First-principles data

| Crystal | System | Theory | Remark | Isotropic hyperfine parameter a for In-115 [MHz] | ¹¹⁵In HFCC (smallest-magnitude principal component) [MHz] | ¹¹⁵In hyperfine coupling tensor principal component (intermediate in magnitude) [MHz] | Largest-magnitude eigenvalue of the In-115 hyperfine matrix [MHz] |
|---|---|---|---|---|---|---|---|
| low-density a-InGaZnO4 model with ρ = 5.24 g·cm⁻³ | In atom (neighbours O at 2.00, 2.04, 2.13 and 2.15 Å; nearest metal Ga at 3.07 Å; 5.13 Å from the defect) at an O vacancy (charge +1; the missing O was bonded to 1 In and 2 Zn; nearest metals Zn at 2.1 Å, Zn at 2.2 Å, In at 2.2 Å, Zn at 3.5 Å and In at 5.0 Å) | r2SCAN | not checked against measurements; a learned potential made the glass; this method's Ga and In couplings were 30 to 70% too small in two measured radicals; the isotropic part lacks core polarization; this form is never the stable one in HSE06 | 131 | 130 | 131 | 132 |
| amorphous In-Ga-Zn oxide (In:Ga:Zn = 1:1:2) | In atom (neighbours O at 2.09, 2.11, 2.30 and 2.37 Å; nearest metal Zn at 3.02 Å; 1.94 Å from the defect) with the most spin in its sphere at an O vacancy holding one H (charge 0; as H on metal; the missing O was bonded to 2 In and 2 Zn; nearest metals In at 1.9 Å, Zn at 2.0 Å, Zn at 2.2 Å, In at 2.7 Å and Zn at 3.5 Å) | HSE06 on r²SCAN geometries | not checked against measurements; a learned potential made the glass; this method's Ga and In couplings were 30 to 70% too small in two measured radicals; the isotropic part lacks core polarization; this form is never the stable one in HSE06 | 6020 | 5905 | 5907 | 6248 |
| amorphous indium gallium zinc oxide with an atomic ratio of In:Ga:Zn = 2:1:1 | In atom (neighbours O at 2.11, 2.15, 2.16, 2.18, 2.23 and 2.33 Å; nearest metal In at 3.07 Å; 3.88 Å from the defect) at an O vacancy (charge +1; the missing O was bonded to 2 In and 2 Zn; nearest metals In at 2.1 Å, Zn at 2.2 Å, In at 2.3 Å, Zn at 2.5 Å and Zn at 3.5 Å) | LAK on r²SCAN geometries | not checked against measurements; a learned potential made the glass; it may ionize in a larger cell; the isotropic part lacks core polarization; this form is never the stable one in HSE06 | 48.9 | 48.6 | 48.9 | 49.2 |
| amorphous indium gallium zinc oxide with an atomic ratio of In:Ga:Zn = 5:1:3 | In atom (neighbours O at 2.08, 2.12, 2.14, 2.16 and 2.20 Å; nearest metal Zn at 3.10 Å; 2.26 Å from the defect) at an O vacancy (charge +1; the missing O was bonded to 1 In, 1 Ga and 1 Zn; nearest metals Ga at 1.6 Å, Zn at 1.7 Å, In at 2.3 Å, Zn at 3.4 Å and In at 3.5 Å) | LAK on r²SCAN geometries | not checked against measurements; a learned potential made the glass; it may ionize in a larger cell; the isotropic part lacks core polarization; this form is never the stable one in HSE06 | -55.8 | -49.7 | -57.9 | -59.9 |
| amorphous indium gallium zinc oxide with an atomic ratio of In:Ga:Zn = 2:3:1 | In atom (neighbours O at 2.12, 2.20, 2.22, 2.25, 2.28 and 2.33 Å; nearest metal Zn at 3.15 Å; 4.9 Å from the defect) at an O vacancy (charge +1; the missing O was bonded to 2 In and 2 Ga; nearest metals In at 2.0 Å, In at 2.4 Å, Ga at 2.4 Å, Ga at 2.7 Å and Zn at 3.1 Å) | r2SCAN | not checked against measurements; a learned potential made the glass; it may ionize in a larger cell; this method's Ga and In couplings were 30 to 70% too small in two measured radicals; the isotropic part lacks core polarization; this form is never the stable one in HSE06 | 150 | 149 | 149 | 153 |
| In-Zn-O in the amorphous phase (In:Zn at. ratio 1:3) | In atom (neighbours O at 2.07, 2.09, 2.16, 2.21 and 2.34 Å; nearest metal Zn at 3.21 Å; 2.28 Å from the defect) at an O vacancy (charge +1; the missing O was bonded to 2 In and 2 Zn; nearest metals In at 1.8 Å, In at 2.3 Å, Zn at 2.5 Å, Zn at 2.9 Å and Zn at 2.9 Å) | HSE06 on r²SCAN geometries | not checked against measurements; a learned potential made the glass; it may ionize in a larger cell; this method's Ga and In couplings were 30 to 70% too small in two measured radicals; the isotropic part lacks core polarization; this form is never the stable one in HSE06 | 481 | 468 | 470 | 505 |
| amorphous In-Ga-Zn oxide (In:Ga:Zn = 1:2:1) | In atom (neighbours O at 2.08, 2.20, 2.23 and 2.31 Å; nearest metal Ga at 2.91 Å; 1.47 Å from the defect) with the most spin in its sphere at an O vacancy holding one H (charge 0; as H on metal; the missing O was bonded to 1 In and 2 Ga; nearest metals In at 1.5 Å, Ga at 1.8 Å, Zn at 2.3 Å, Ga at 2.8 Å and Zn at 3.7 Å) | HSE06 on r²SCAN geometries | not checked against measurements; a learned potential made the glass; this method's Ga and In couplings were 30 to 70% too small in two measured radicals; the isotropic part lacks core polarization; this form is never the stable one in HSE06 | 3242 | 3152 | 3161 | 3412 |
| amorphous indium gallium zinc oxide with an atomic ratio of In:Ga:Zn = 1:3:2 | In atom (neighbours O at 2.09, 2.10, 2.16, 2.19 and 2.23 Å; nearest metal Ga at 3.16 Å; 2.49 Å from the defect) at an O vacancy (charge +1; the missing O was bonded to 3 In and 1 Ga; nearest metals Ga at 1.8 Å, In at 2.4 Å, In at 2.5 Å, In at 2.6 Å and Zn at 3.0 Å) | LAK on r²SCAN geometries | not checked against measurements; a learned potential made the glass; the isotropic part lacks core polarization; this form is never the stable one in HSE06 | 70.0 | 66.0 | 67.0 | 77.0 |
| In-Zn-O in the amorphous phase (In:Zn at. ratio 1:2) | In atom (neighbours O at 2.03, 2.13, 2.16 and 2.54 Å; nearest metal Zn at 3.02 Å; 1.86 Å from the defect) with the most spin in its sphere at an O vacancy (charge +1; the missing O was bonded to 4 In; nearest metals In at 1.9 Å, In at 2.0 Å, In at 2.5 Å, Zn at 2.9 Å and In at 3.0 Å) | LAK on r²SCAN geometries | not checked against measurements; a learned potential made the glass; it may ionize in a larger cell; the isotropic part lacks core polarization; this form is never the stable one in HSE06 | 2660 | 2590 | 2591 | 2799 |
| In-Ga-O in the amorphous phase (In:Ga at. ratio 1:5) | In atom (neighbours O at 2.06, 2.07, 2.11, 2.15 and 2.23 Å; nearest metal Ga at 3.08 Å; 3.52 Å from the defect) at an O vacancy (charge +1; the missing O was bonded to 4 Ga; nearest metals Ga at 1.9 Å, Ga at 2.2 Å, Ga at 2.3 Å, Ga at 2.4 Å and Ga at 3.5 Å) | HSE06 on r²SCAN geometries | not checked against measurements; a learned potential made the glass; it may ionize in a larger cell; this method's Ga and In couplings were 30 to 70% too small in two measured radicals; the isotropic part lacks core polarization; this form is never the stable one in HSE06 | 97.0 | 96.0 | 97.0 | 98.0 |
| In-Zn-O in the amorphous phase (In:Zn at. ratio 5:1) | In atom (neighbours O at 2.04, 2.04, 2.05 and 2.06 Å; H at 2.10 Å; nearest metal Zn at 3.10 Å; 2.1 Å from the defect) at interstitial H (charge 0; as H on metal; nearest metals Zn at 1.7 Å, In at 2.1 Å, In at 3.0 Å, In at 3.1 Å and In at 3.2 Å) | LAK on r²SCAN geometries | a learned potential made the glass; the structure isn't a minimum in HSE06; the isotropic part lacks core polarization; this form is never the stable one in HSE06 | -188 | -174 | -193 | -197 |
| amorphous indium gallium zinc oxide with an atomic ratio of In:Ga:Zn = 3:1:1 | In atom (neighbours O at 2.05, 2.11, 2.14, 2.15 and 2.38 Å; nearest metal In at 3.25 Å; 5.52 Å from the defect) at an O vacancy (charge +1; the missing O was bonded to 4 In; nearest metals In at 2.2 Å, In at 2.2 Å, In at 2.3 Å, In at 2.3 Å and Ga at 3.8 Å) | r2SCAN | not checked against measurements; a learned potential made the glass; it may ionize in a larger cell; this method's Ga and In couplings were 30 to 70% too small in two measured radicals; the isotropic part lacks core polarization; this form is never the stable one in HSE06 | 83.0 | 81.0 | 81.1 | 86.9 |
| amorphous indium gallium zinc oxide with an atomic ratio of In:Ga:Zn = 10:1:1 | In atom (neighbours O at 2.04, 2.06, 2.07, 2.21 and 2.23 Å; nearest metal In at 3.08 Å; 4.57 Å from the defect) at an O vacancy (charge +1; the missing O was bonded to 3 In; nearest metals In at 1.7 Å, In at 2.2 Å, In at 2.3 Å, In at 3.2 Å and In at 3.6 Å) | LAK on r²SCAN geometries | not checked against measurements; a learned potential made the glass; the isotropic part lacks core polarization; this form is never the stable one in HSE06 | 42.8 | 39.0 | 39.5 | 49.9 |
| amorphous indium gallium zinc oxide with an atomic ratio of In:Ga:Zn = 4:1:1 | In atom (neighbours O at 2.11, 2.12, 2.14, 2.19, 2.24 and 2.38 Å; nearest metal In at 3.13 Å; 4.39 Å from the defect) at an O vacancy holding one H (charge 0; as H on metal; the missing O was bonded to 3 In and 1 Zn; nearest metals In at 1.9 Å, Ga at 1.9 Å, In at 2.5 Å, In at 3.0 Å and Zn at 3.0 Å) | HSE06 on r²SCAN geometries | not checked against measurements; a learned potential made the glass; the structure isn't a minimum in HSE06; it may ionize in a larger cell; this method's Ga and In couplings were 30 to 70% too small in two measured radicals; the isotropic part lacks core polarization; this form is never the stable one in HSE06 | 34.9 | 34.1 | 34.4 | 36.2 |
| amorphous In-Ga oxide (In:Ga = 1:2) | In atom (neighbours O at 2.14, 2.17, 2.18, 2.19, 2.24 and 2.32 Å; nearest metal Ga at 3.10 Å; 4.77 Å from the defect) at an O vacancy holding one H (charge 0; as H on metal; the missing O was bonded to 2 In and 1 Ga; nearest metals Ga at 1.6 Å, In at 2.2 Å, In at 2.7 Å, Ga at 3.1 Å and Ga at 3.4 Å) | HSE06 on r²SCAN geometries | not checked against measurements; a learned potential made the glass; this method's Ga and In couplings were 30 to 70% too small in two measured radicals; the isotropic part lacks core polarization; this form is never the stable one in HSE06 | 92.0 | 89.0 | 89.0 | 98.0 |
| amorphous indium gallium zinc oxide with an atomic ratio of In:Ga:Zn = 5:1:6 | In atom (neighbours O at 2.05, 2.08 and 2.10 Å; H at 2.24 Å; nearest metal In at 2.97 Å; 2.11 Å from the defect) at an O vacancy holding one H (charge 0; as H on metal; the missing O was bonded to 2 In and 2 Zn; nearest metals Zn at 1.9 Å, Zn at 2.1 Å, In at 2.1 Å, In at 2.3 Å and In at 3.7 Å) | LAK on r²SCAN geometries | not checked against measurements; a learned potential made the glass; the isotropic part lacks core polarization; this form is never the stable one in HSE06 | 1186 | 1117 | 1123 | 1317 |